Simulation summary

At the PBEsol on r2SCAN+rVV10 geometries level, Ta in place of Li at the 180° domain wall on (11-20) in R3c LiNbO3 (the Y wall, charge +4, defect at (0.25, 0.25, 0.25) of the non-polar parent's rhombohedral cell, one defect per 82 Å² of wall) (remark: not checked against measurements) shows an intrinsic domain-wall motion barrier (no defect) for the same wall area of 0.172 eV.
According to LDA on r2SCAN+rVV10 geometries, the W-on-Nb substitutional defect at the 180° ferroelectric domain wall parallel to (11-20) in R3c LiNbO3 (the Y wall, charge +1, defect at (0.5, 0.5, 0.5) of the non-polar parent's rhombohedral cell, one defect per 82 Å² of wall) (remark: not checked against measurements) has an intrinsic domain-wall motion barrier (no defect) for the same wall area of 0.141 eV.
According to HSE06 on r2SCAN+rVV10 geometries, a defect associate of a vacant Al site and O replacing N at the 180° (11-20) domain boundary in wurtzite-type AlN (the armchair inversion boundary, charge -2, defect at (0.333, 0.667, 0) and (0.333, 0.667, -0.5) of the non-polar parent's cell, one defect per 107 Å² of wall, wall moving held flat) (remark: not checked against measurements) has an intrinsic domain-wall motion barrier (no defect) for the same wall area of 2.017 eV.
At the LDA on r2SCAN+rVV10 geometries level, Ba on the Al site at the 180° domain boundary on the (10-10) plane in wurtzite AlN (the zigzag inversion boundary IDB*, charge -1, one defect per 93 Å² of wall, wall moving held flat) (remark: not checked against measurements) shows an intrinsic domain-wall motion barrier (no defect) for the same wall area of 2.976 eV.
According to HSE06 on r2SCAN+rVV10 geometries, yttrium replacing hafnium paired with a vacancy of oxygen at the 180-degree domain wall on (010) in polar orthorhombic (Pca21) Hf0.5Zr0.5O2 (with the tetragonal pattern reversed and the polar layers in register, which is locally Pbca, cations ordered in planes that alternate along c, charge +1, defect at (0, 0, 0) and (-0.25, -0.25, -0.25) of the non-polar parent's cell, 3-fold O site, one defect per 53 Å² of wall, wall moving with oxygen crossing the cation plane) (remark: not checked against measurements) has an intrinsic domain-wall motion barrier (no defect) for the same wall area of 0.849 eV.
According to PBEsol on r2SCAN+rVV10 geometries, Y-doped Pca21 HfO2 (Y_Hf + V_O pair at a head-to-tail 90° DW, wall plane (011)) (a twin that exchanges b and c, by the operation (a,c,b), charge +1, defect at (0.5, 0, 0.5) and (0.25, -0.25, 0.75) of the non-polar parent's cell, 3-fold O site, one defect per 74 Å² of wall, wall moving with oxygen staying in its cation tetrahedron) (remark: not checked against measurements) has an intrinsic domain-wall motion barrier (no defect) for the same wall area of 0.079 eV.
At the r2SCAN+rVV10 level, V_O point defect at the 180° DW on (010) in o-HfO2 (Pca2_1) (with the tetragonal pattern reversed and the polar layers in register, which is locally Pbca, charge +1, defect at (0.25, 0.75, 0.25) of the non-polar parent's cell, 3-fold O site, one defect per 53 Å² of wall, wall moving with oxygen crossing the cation plane) (remark: not checked against measurements) shows an intrinsic domain-wall motion barrier (no defect) for the same wall area of 0.826 eV.
At the HSE06 on r2SCAN+rVV10 geometries level, lanthanum replacing hafnium paired with a vacancy of oxygen at the 180-degree domain wall on (010) in polar orthorhombic (Pca21) HfO2 (with the tetragonal pattern kept and the polar layers in register, charge +1, defect at (0, 0, 0) and (0.25, -0.25, 0.25) of the non-polar parent's cell, 3-fold O site, one defect per 53 Å² of wall, wall moving with oxygen staying in its cation tetrahedron) (remark: not checked against measurements) shows an intrinsic domain-wall motion barrier (no defect) for the same wall area of 0.254 eV.
According to LDA on r2SCAN+rVV10 geometries, the Yb-on-Li substitutional defect at the 180° ferroelectric domain wall parallel to (11-20) in R3c LiNbO3 (the Y wall, charge +2, defect at (0.25, 0.25, 0.25) of the non-polar parent's rhombohedral cell, one defect per 82 Å² of wall) (remark: not checked against measurements) has an intrinsic domain-wall motion barrier (no defect) for the same wall area of 0.141 eV.
According to HSE06 on r2SCAN+rVV10 geometries, H⁺ attached to O at the 180° (100) DW in polar o-phase Hf0.5Zr0.5O2 (Pca2_1) (with the tetragonal pattern reversed and the polar layers in register, cations ordered in planes that alternate along c, charge +1, defect at (0.25, 0.25, 0.25) of the non-polar parent's cell, 4-fold O site, one defect per 51 Å² of wall, wall moving with oxygen crossing the cation plane) (remark: not checked against measurements) has an intrinsic domain-wall motion barrier (no defect) for the same wall area of 0.106 eV.
At the LDA on r2SCAN+rVV10 geometries level, V_O point defect at the 180° DW on (100) in o-Hf0.5Zr0.5O2 (Pca2_1) (with the tetragonal pattern reversed and the polar layers in register, cations ordered in planes that alternate along c, charge +2, defect at (0.25, 0.25, 0.25) of the non-polar parent's cell, 4-fold O site, one defect per 51 Å² of wall, wall moving with oxygen crossing the cation plane) (remark: not checked against measurements) shows an intrinsic domain-wall motion barrier (no defect) for the same wall area of 0.138 eV.
According to r2SCAN+rVV10, In in place of Li at the 180° domain wall on (11-20) in R3c LiNbO3 (the Y wall, charge +2, defect at (0.25, 0.25, 0.25) of the non-polar parent's rhombohedral cell, one defect per 82 Å² of wall) (remark: not checked against measurements) has an intrinsic domain-wall motion barrier (no defect) for the same wall area of 0.212 eV.
According to r2SCAN+rVV10, Al dopant on the Hf site at the 180° (100) domain wall in orthorhombic Pca2_1 HfO2 (with the tetragonal pattern kept and the polar layers in register, charge -1, defect at (0, 0, 0) of the non-polar parent's cell, one defect per 51 Å² of wall, wall moving with oxygen staying in its cation tetrahedron) (remark: not checked against measurements; depends on the cell's width) has an intrinsic domain-wall motion barrier (no defect) for the same wall area of 0.308 eV.
At the HSE06 on r2SCAN+rVV10 geometries level, aluminum replacing zirconium paired with a vacancy of oxygen at the 180-degree domain wall on (010) in polar orthorhombic (Pca21) ZrO2 (with the tetragonal pattern reversed and the polar layers in register, which is locally Pbca, charge +1, defect at (0, 0, 0) and (0.25, -0.25, 0.25) of the non-polar parent's cell, 3-fold O site, one defect per 54 Å² of wall, wall moving with oxygen crossing the cation plane) (remark: not checked against measurements) shows an intrinsic domain-wall motion barrier (no defect) for the same wall area of 0.768 eV.
According to r2SCAN on r2SCAN+rVV10 geometries, Si on the Al site at the 180° domain boundary on the (10-10) plane in wurtzite AlN (the zigzag inversion boundary IDB*, charge +1, one defect per 185 Å² of wall, wall moving held flat) (remark: not checked against measurements) has an intrinsic domain-wall motion barrier (no defect) for the same wall area of 6.017 eV.
According to LDA on r2SCAN+rVV10 geometries, W_Ti at the 180° (100) domain wall in tetragonal BaTiO3 (with a and b clamped to SrTiO3, charge +2, defect at (0.5, 0.5, 0.5) of the non-polar parent's cell, one defect per 65 Å² of wall, wall moving held flat) (remark: not checked against measurements; may not be converged with the cell's length) has an intrinsic domain-wall motion barrier (no defect) for the same wall area of 0.350 eV.
According to r2SCAN+rVV10, La dopant on the Hf site at the 180° (010) domain wall in orthorhombic Pca2_1 Hf0.5Zr0.5O2 (with the tetragonal pattern kept and the polar layers in register, cations ordered in planes that alternate along c, at +1% biaxial strain across the polar axis, charge -1, defect at (0, 0, 0) of the non-polar parent's cell, one defect per 53 Å² of wall, wall moving with oxygen staying in its cation tetrahedron) (remark: not checked against measurements) has an intrinsic domain-wall motion barrier (no defect) for the same wall area of 0.187 eV.
According to PBEsol on r2SCAN+rVV10 geometries, Al in place of Hf paired with a vacancy of O at the 180° domain wall on (100) in polar orthorhombic (Pca21) Hf0.5Zr0.5O2 (with the tetragonal pattern reversed and the polar layers in register, cations ordered in planes that alternate along c, charge +1, defect at (0, 0, 0) and (-0.25, -0.25, -0.25) of the non-polar parent's cell, 3-fold O site, one defect per 51 Å² of wall, wall moving with oxygen crossing the cation plane) (remark: not checked against measurements) has an intrinsic domain-wall motion barrier (no defect) for the same wall area of 0.116 eV.
According to PBEsol on r2SCAN+rVV10 geometries, an Al-site vacancy defect within a 180° ferroelectric domain wall lying in the (10-10) plane of wurtzite AlN (the zigzag inversion boundary IDB*, charge -3, one defect per 185 Å² of wall, wall moving held flat) (remark: not checked against measurements) has an intrinsic domain-wall motion barrier (no defect) for the same wall area of 5.594 eV.
At the r2SCAN on r2SCAN+rVV10 geometries level, silicon replacing hafnium paired with a vacancy of oxygen at the 180-degree domain wall on (010) in polar orthorhombic (Pca21) Hf0.5Zr0.5O2 (with the tetragonal pattern kept and the polar layers in register, cations ordered in planes that alternate along c, charge 0, defect at (0, 0, 0) and (0.25, -0.25, 0.25) of the non-polar parent's cell, 3-fold O site, one defect per 53 Å² of wall, wall moving with oxygen staying in its cation tetrahedron) (remark: not checked against measurements) shows an intrinsic domain-wall motion barrier (no defect) for the same wall area of 0.158 eV.
At the r2SCAN on r2SCAN+rVV10 geometries level, a proton bound to O at the 180° domain wall on (100) in tetragonal PbTiO3 (with a and b clamped to SrTiO3, charge +1, defect at (0.5, 0, 0.5) of the non-polar parent's cell, one defect per 65 Å² of wall, wall moving held flat) (remark: not checked against measurements) shows an intrinsic domain-wall motion barrier (no defect) for the same wall area of 0.331 eV.
According to r2SCAN on r2SCAN+rVV10 geometries, Na_Ba at the 180° (100) domain wall in tetragonal BaTiO3 (with a and b clamped to SrTiO3, charge -1, defect at (0, 0, 0) of the non-polar parent's cell, one defect per 65 Å² of wall, wall moving held flat) (remark: not checked against measurements) has an intrinsic domain-wall motion barrier (no defect) for the same wall area of 0.312 eV.
According to r2SCAN on r2SCAN+rVV10 geometries, Gd dopant on the Zr site at the 180° (010) domain wall in orthorhombic Pca2_1 ZrO2 (with the tetragonal pattern reversed and the polar layers in register, which is locally Pbca, charge -1, defect at (0, 0, 0) of the non-polar parent's cell, one defect per 54 Å² of wall, wall moving with oxygen crossing the cation plane) (remark: not checked against measurements) has an intrinsic domain-wall motion barrier (no defect) for the same wall area of 0.688 eV.
At the HSE06 on r2SCAN+rVV10 geometries level, Sc substituting for Al paired with O substituting for N at the 180° domain wall on (10-10) in wurtzite AlN (the zigzag inversion boundary IDB*, charge +1, defect at (0.333, 0.667, 0) and (0.333, 0.667, -0.5) of the non-polar parent's cell, one defect per 93 Å² of wall, wall moving held flat) (remark: not checked against measurements) shows an intrinsic domain-wall motion barrier (no defect) for the same wall area of 3.071 eV.
At the LDA on r2SCAN+rVV10 geometries level, N dopant on the O site at the 180° (110) domain wall in orthorhombic Pca2_1 Hf0.5Zr0.5O2 (with the tetragonal pattern reversed and the polar layers in register, cations ordered in planes that alternate along c, charge -1, defect at (0.25, 0.25, 0.25) of the non-polar parent's cell, 4-fold O site, one defect per 74 Å² of wall, wall moving with oxygen crossing the cation plane) (remark: not checked against measurements; depends on the cell's width) shows an intrinsic domain-wall motion barrier (no defect) for the same wall area of 0.257 eV.
According to r2SCAN on r2SCAN+rVV10 geometries, Li on the Al site at the 180° domain boundary on the (11-20) plane in wurtzite AlN (the armchair inversion boundary, charge -2, one defect per 107 Å² of wall, wall moving held flat) (remark: not checked against measurements) has an intrinsic domain-wall motion barrier (no defect) for the same wall area of 2.048 eV.
At the PBEsol on r2SCAN+rVV10 geometries level, a proton bound to O at the 180° domain wall on (100) in tetragonal BaTiO3 (with a and b clamped to SrTiO3, charge +1, defect at (0.5, 0.5, 0) of the non-polar parent's cell, one defect per 65 Å² of wall, wall moving held flat) (remark: not checked against measurements) shows an intrinsic domain-wall motion barrier (no defect) for the same wall area of 0.307 eV.
At the PBEsol on r2SCAN+rVV10 geometries level, Ge on the Al site at the 180° domain boundary on the (10-10) plane in wurtzite AlN (the zigzag inversion boundary IDB*, charge +1, one defect per 185 Å² of wall, wall moving held flat) (remark: not checked against measurements) shows an intrinsic domain-wall motion barrier (no defect) for the same wall area of 5.594 eV.
According to r2SCAN+rVV10, Be on the Al site at the 180° domain boundary on the (21-30) plane in wurtzite AlN (an IDB* with a kink every 2½ cells, whose step moves those kinks, charge -1, one defect per 82 Å² of wall) (remark: not checked against measurements) has an intrinsic domain-wall motion barrier (no defect) for the same wall area of 1.025 eV.
According to r2SCAN+rVV10, Gd in place of Hf paired with a vacancy of O at the 180° domain wall on (010) in polar orthorhombic (Pca21) Hf0.5Zr0.5O2 (with the tetragonal pattern kept and the polar layers in register, cations ordered in planes that alternate along c, charge +1, defect at (0, 0, 0) and (0.25, -0.25, 0.25) of the non-polar parent's cell, 3-fold O site, one defect per 53 Å² of wall, wall moving with oxygen staying in its cation tetrahedron) (remark: not checked against measurements) has an intrinsic domain-wall motion barrier (no defect) for the same wall area of 0.141 eV.
At the r2SCAN on r2SCAN+rVV10 geometries level, V_O point defect at the 180° DW on (010) in o-ZrO2 (Pca2_1) (with the tetragonal pattern reversed and the polar layers in register, which is locally Pbca, charge +2, defect at (0.25, 0.25, 0.25) of the non-polar parent's cell, 4-fold O site, one defect per 54 Å² of wall, wall moving with oxygen crossing the cation plane) (remark: not checked against measurements) shows an intrinsic domain-wall motion barrier (no defect) for the same wall area of 0.688 eV.
At the LDA on r2SCAN+rVV10 geometries level, yttrium replacing zirconium paired with a vacancy of oxygen at the 180-degree domain wall on (100) in polar orthorhombic (Pca21) ZrO2 (with the tetragonal pattern reversed and the polar layers in register, charge +1, defect at (0, 0, 0) and (0.25, -0.25, -0.25) of the non-polar parent's cell, 3-fold O site, one defect per 51 Å² of wall, wall moving with oxygen crossing the cation plane) (remark: not checked against measurements) shows an intrinsic domain-wall motion barrier (no defect) for the same wall area of 0.103 eV.